Simulation summary

amorphous InGaZnO4 of low density (4.75 g/cm³), O atom (bonded to 2 In and 1 Ga; 2.73 Å from the defect) at an O vacancy holding two H (charge 0; as two H on metals; the missing O was bonded to 1 In, 1 Ga and 1 Zn; nearest metals Ga at 2.0 Å, Zn at 2.2 Å, In at 2.2 Å, Ga at 3.0 Å and Zn at 3.7 Å) by r2SCAN (remark: such values missed their lab check; a learned potential made the glass; the sign means little, as η is near 1) → C_Q(¹⁷O) -5.36 MHz, EFG asymmetry parameter η 0.96